First-principles data

DFT (PBEsol) run on Pb2ZrSnO6 in P4mm finished: hole effective mass (harmonic mean over directions) = 0.661 m_e
DFT-LDA run on SnPbSi2O8 in Imm2 finished: theoretical direct band gap = 1.298 eV